Simulation summary

[HSE06] Ag2MnPbS4 [I-42m] (remark: doubtful: it relaxed to a cell whose proportions differ from the given one's by over 8%): calculated E_gap = 0.36 eV
[SevenNet-l3i5 (machine-learned potential)] Al4Ga3InLa2 [Amm2], -1.6% uniaxial strain along [001]: lowest ω_opt(Γ) (< 0 if imaginary) = 32.23 cm⁻¹
[PBEsol] CoNi3Rh2Ti2 [Fmmm]: ΔHf = -0.52 eV/atom
[HSE06] BeZn3S4 [P-43m], +0.8% uniaxial strain along [001]: calculated lowest direct band-gap energy E_dir = 3.994 eV
[PBEsol] HfLiRhSn [F-43m]: mean atomic volume = 16.2 A^3/atom
[PBEsol] In2La4O [I4/mmm]: B0 = 57 GPa
[PBEsol] Al4NiSn [P4/mmm] (remark: without LO-TO splitting): ω_max(Γ) = 343 cm⁻¹
[SevenNet-l3i5 (machine-learned potential)] AlAs3Ga3Sb [P3m1]: B0 = 54 GPa